First-principles data

* solid Al(C9H11F6N2O)(Me)2 (C9H11F6N2O has SMILES CN(C)CCN=C(C=C([O-])C(F)(F)F)C(F)(F)F), molecular crystal, space group P21/c, 4 formula units per primitive cell, hypothetical packing copied from the In analogue, an ordered model of a disordered crystal: rev-vdW-DF2 (remark: this method missed its lab check on differences between like compounds; this functional's sublimation energies depend on the pseudopotentials) E_sub (no ZPE or thermal corrections) 108.2 kJ/mol, heat of sublimation at 298 K 102.1 kJ/mol, cohesive energy of the crystal relative to unrelaxed molecules 115.0 kJ/mol, single-molecule energy change on optimisation in vacuo from the solid-state geometry -6.8 kJ/mol
* solid Al(NMe3)H3, molecular lattice, sp. gr. R3m, primitive-cell Z = 1, hypothetical packing borrowed from the Ga congener: r2SCAN-D4//rev-vdW-DF2 (remark: the same calculation in rev-vdW-DF2 missed its lab check on differences between like compounds; the crystal has an imaginary mode) E_sub (no ZPE or thermal corrections) 66.0 kJ/mol, heat of sublimation at 298 K 62.0 kJ/mol, static sublimation energy (D4 dispersion term only) 26.0 kJ/mol
* solid In(C14H26N3)(Me)2 (C14H26N3 has SMILES CC(C)(C)NCc1ccc(CNC(C)(C)C)[n-]1), molecular crystal, space group P1̄, Z = 2 in the primitive cell, hypothetical structure based on the Al analogue: PBE0-D4//rev-vdW-DF2 (remark: the same calculation in rev-vdW-DF2 missed its lab check on differences between like compounds; the real compound may be bridged, and far less volatile) E_sub (no ZPE or thermal corrections) 131.1 kJ/mol, heat of sublimation at 298 K (approximated as static energy − 2RT) 126.1 kJ/mol, static sublimation energy (D4 dispersion term only) 125.6 kJ/mol
* solid Al(C9H19N2)2Cl (C9H19N2 has SMILES CCC(=NC(C)C)[N-]C(C)C), molecular crystal, space group C2/c, 2 formula units per primitive cell: r2SCAN+rVV10//rev-vdW-DF2 (remark: the same calculation in rev-vdW-DF2 missed its lab check on differences between like compounds) E_sub (no ZPE or thermal corrections) 139.5 kJ/mol, heat of sublimation at 298 K (approximated as static energy − 2RT) 134.6 kJ/mol
* solid W(C5H5)(CF3)(CO)3 (CF3 has SMILES F[C-](F)F), molecular crystal, space group P1, 1 formula unit per primitive cell, hypothetical packing copied from the Mo analogue: rev-vdW-DF2 (remark: this method missed its lab check on differences between like compounds; this functional's sublimation energies depend on the pseudopotentials) E_sub (no ZPE or thermal corrections) 98.7 kJ/mol, heat of sublimation at 298 K 93.7 kJ/mol, cohesive energy of the crystal relative to unrelaxed molecules 101.1 kJ/mol, single-molecule energy change on optimisation in vacuo from the solid-state geometry -2.4 kJ/mol
* sublimation 1/2 Hf2(C5H12N3)6Cl2(s) → HfC15ClH36N9(g) (C5H12N3 has SMILES CN(C)C(=[N-])N(C)C), molecular solid, P1̄, 1 f.u. per primitive cell: PBE0-D4//rev-vdW-DF2 (remark: the same calculation in rev-vdW-DF2 missed its lab check on differences between like compounds) E_sub (no ZPE or thermal corrections) 177.0 kJ/mol, heat of sublimation at 298 K (approximated as static energy − 2RT) 172.0 kJ/mol
* solid Zr(C12H22N2Si2)2, molecular crystal, space group C2/c, 2 formula units per primitive cell: PBE0-D4//rev-vdW-DF2 (remark: the same calculation in rev-vdW-DF2 missed its lab check on differences between like compounds) E_sub (no ZPE or thermal corrections) 152.6 kJ/mol, heat of sublimation at 298 K (approximated as static energy − 2RT) 147.7 kJ/mol, static sublimation energy (D4 dispersion term only) 165.9 kJ/mol
* solid Ru(C6H8)(C6H6) (C6H8 has SMILES C1=CCCC=C1), molecular crystal, P212121, Z = 4 (primitive cell): PBE0-D4//rev-vdW-DF2 (remark: the same calculation in rev-vdW-DF2 missed its lab check on differences between like compounds) E_sub (no ZPE or thermal corrections) 89.0 kJ/mol, heat of sublimation at 298 K 82.9 kJ/mol, static sublimation energy (D4 dispersion term only) 97.9 kJ/mol
* Ga₂I₆(s) → Ga₂I₆(g), P21/c phase, molecular solid, 2 formula units in each primitive cell: rev-vdW-DF2 (remark: this method missed its lab check on differences between like compounds; this functional's sublimation energies depend on the pseudopotentials) E_sub (no ZPE or thermal corrections) 130.5 kJ/mol, heat of sublimation at 298 K 125.6 kJ/mol, cohesive energy of the crystal relative to unrelaxed molecules 132.3 kJ/mol, single-molecule energy change on optimisation in vacuo from the solid-state geometry -1.8 kJ/mol
* solid Sc(iPr-guan)3, P1̄ phase, molecular solid, 2 formula units in each primitive cell: PBE0-D4//rev-vdW-DF2 (remark: the same calculation in rev-vdW-DF2 missed its lab check on differences between like compounds) E_sub (no ZPE or thermal corrections) 120.5 kJ/mol, heat of sublimation at 298 K 117.1 kJ/mol, static sublimation energy (D4 dispersion term only) 149.5 kJ/mol
* solid Mo(C5H4tBu)2Br2, molecular crystal, P21212, Z = 2 (primitive cell): PBE0-D4//rev-vdW-DF2 (remark: the same calculation in rev-vdW-DF2 missed its lab check on differences between like compounds) E_sub (no ZPE or thermal corrections) 140.5 kJ/mol, heat of sublimation at 298 K 135.8 kJ/mol, static sublimation energy (D4 dispersion term only) 124.7 kJ/mol
* sublimation Cu4(C6H15SSi)4(s) → Cu4(C6H15SSi)4(g) (C6H15SSi has SMILES CC(C)(C)[Si](C)(C)[S-]), P1̄ phase, molecular solid, 2 formula units in each primitive cell: r2SCAN-D4//rev-vdW-DF2 (remark: the same calculation in rev-vdW-DF2 missed its lab check on differences between like compounds) E_sub (no ZPE or thermal corrections) 180.5 kJ/mol, heat of sublimation at 298 K (approximated as static energy − 2RT) 175.6 kJ/mol, static sublimation energy (D4 dispersion term only) 137.0 kJ/mol
* solid C16H48O2Si8 (SMILES C[Si](C)(C)O[Si]1(C)[Si](C)(C)[Si](C)(C)[Si](C)(O[Si](C)(C)C)[Si](C)(C)[Si]1(C)C), P21/c phase, molecular solid, 2 formula units in each primitive cell: PBE0-D4//rev-vdW-DF2 (remark: the same calculation in rev-vdW-DF2 missed its lab check on differences between like compounds) E_sub (no ZPE or thermal corrections) 118.0 kJ/mol, heat of sublimation at 298 K (approximated as static energy − 2RT) 113.1 kJ/mol, static sublimation energy (D4 dispersion term only) 144.3 kJ/mol
* solid Cu(C14H28N3OS)2 (C14H28N3OS has SMILES CC(C)N(C(=O)N=C([S-])N(C(C)C)C(C)C)C(C)C), molecular solid, P1̄, 1 f.u. per primitive cell: PBE0-D4//rev-vdW-DF2 (remark: the same calculation in rev-vdW-DF2 missed its lab check on differences between like compounds) E_sub (no ZPE or thermal corrections) 174.3 kJ/mol, heat of sublimation at 298 K 171.8 kJ/mol, static sublimation energy (D4 dispersion term only) 197.4 kJ/mol
* solid Al(C2H6Te)Cl3 (C2H6Te has SMILES C[Te]C), molecular crystal, space group Pbcm, 4 formula units per primitive cell: r2SCAN+rVV10//rev-vdW-DF2 (remark: the same calculation in rev-vdW-DF2 missed its lab check on differences between like compounds) E_sub (no ZPE or thermal corrections) 105.0 kJ/mol, heat of sublimation at 298 K 99.5 kJ/mol
* solid Y(C11H20NO2)3 (C11H20NO2 has SMILES COCCN=C(C)C=C([O-])C(C)(C)C), molecular crystal, space group P1̄, Z = 2 in the primitive cell, hypothetical structure based on the Er analogue: r2SCAN+rVV10//rev-vdW-DF2 (remark: the same calculation in rev-vdW-DF2 missed its lab check on differences between like compounds) E_sub (no ZPE or thermal corrections) 192.0 kJ/mol, heat of sublimation at 298 K (approximated as static energy − 2RT) 187.1 kJ/mol